DFT results

zinc-blende CdTe (F-43m), P on Cd's site by r²SCAN+rVV10 -> Q_Bader(P), q = +1 0.09 e